Calculated properties

With PBEsol ΔSCF on r2SCAN+rVV10 geometries, we obtain for a surface Zn atom (bonded to 3 O, and to O of the adsorbate; 1.6 Å below the adsorbate-free surface's top heavy atom) beside intact adsorbed acetic acid on bare amorphous InGaZnO4 (coverage 0.86 per nm²) (remark: its lab check passed, but had no case like this; one small patch, and a learned potential made the glass; at best metastable, as a reacted form is lower) a Zn 2p3/2 CLS relative to the substrate component of 0.27 eV.
With HSE06 ΔSCF on r2SCAN+rVV10 geometries, we obtain for a surface Zn atom (bonded to 4 O; 1.6 Å below the surface's top heavy atom; one of 8 alike) of hydroxylated wurtzite ZnO(10-10), with 3.0 terminal OH, 3.0 bridging OH and 3.0 H2O per nm² a Zn 2p3/2 CLS relative to the substrate component of 0.34 eV.